First-principles data

formula & space group & functional & remark & formation energy referenced to the Cmmm phases of Ti5Tl3 and Ta5Tl3 [meV per atom] \\
\hline
TaTi4Tl3 & Cmmm, No. 65 & r²SCAN & doubtful: it includes the strain energy of another functional's geometry & -68.37 \\
Ta3Ti2Tl3 & Amm2, No. 38 & GGA-PBEsol & doubtful: the cell and its end members may not have kept one structure & 28.22 \\